DFT results

PBEsol on HSE06 geometries run on HfO2 in Pca21, Mg on Hf's site next to Si on Hf's site, charge -1, spin 1/2, about C1 symmetry, nucleus: Si with 6 O at 1.75 to 1.89 Å, part of the defect, 1.75 Å from the atom with the most spin (remark: this charge is never the stable one; the electron may be partly the host's own) finished: net spin on the atom (in its Voronoi cell) = -0.009 electrons
r2SCAN on HSE06 geometries run on beta-SiC, gold on the silicon site, 3C polytype, charge 0, spin 3/2, about Td symmetry, nucleus: C with 4 Si at 1.88 to 1.89 Å, 4.78 Å from the atom with the most spin, mean of 12 alike finished: net spin on the atom (in its Voronoi cell) = 0.037 electrons